Computed values

* S replacing Al at the coincidence interface between Al3Sc(111) and Ru(0001), one solute atom per 0.87 nm², matched at 3:13 surface cells, rotated by 16.1°, Ru strained by 2.7% and 2.7%: DFT-r2SCAN (remark: not checked against measurements; an idealized interface, with no sites tried inside the Ru; the two sides sheared, so it depends on the coverage) energy change on moving the solute from a substitutional site in bulk Al3Sc to the most stable segregation site -1.03 eV
* neutral Br atom interacting with a neutral Pt atom in vacuum, lowest electronic state found, head-on collision, by centre-of-mass energy: scalar-relativistic ωB97M-V (remark: not checked against measurements) distance of closest approach at 300 eV 0.936 Å, distance of closest approach at 1000 eV 0.693 Å, distance of closest approach at 3000 eV 0.511 Å
* YRh3C [Pm-3m], r2SCAN structure: DFT-HSE06 ρ₀λ figure of merit in the constant-mean-free-path approximation 74.9 ×10⁻¹⁶ Ω m²
* gas-phase dissociative electron attachment e⁻ + COF2 → FCO⁻ (much stretched) + F: PBE0-D3(BJ)//ωB97X-D3(BJ) (remark: not checked against measurements) minimum energy thermochemically required for the reaction at 0 K 3.10 eV
* Au_S point defect in suspended monolayer 2H-WS2: DFT-HSE06 charge state with the lowest formation energy at midgap E_F 0.00 e, most positive stable charge state 1 e, lowest stable charge state -1 e
* CH3CH2CH2C(ads) on IrAl(110) with Al/Ir termination: rev-vdW-DF2 Bader charge on the adsorbate (net) -0.33 e, adsorbate-induced work function change, one adsorbate per 1.02 nm² -0.62 eV, largest harmonic frequency of the adsorbed species 3008 1/cm
* gaseous ZrCl2I, name: dichloroiodozirconium: PBE0-D3(BJ)//ωB97X-D3(BJ) (remark: not checked against measurements) adiabatic ionization energy 7.64 eV
* 3C-silicon carbide [F-43m, no. 216], nearest-neighbor Va_Si–O_C pair, 3C polytype, charge -1, spin 1/2, about Cs symmetry, nucleus: C with 3 Si at 1.78 to 1.80 Å, 3.31 Å from the atom with the most spin, mean of 2 alike: r2SCAN on HSE06 geometries (remark: in a test radical the isotropic part was over 25% off the all-electron value) isotropic ¹³C hyperfine coupling constant 30.1 MHz, ¹³C anisotropic hyperfine parameter b (A∥ = a + 2b) 7.42 MHz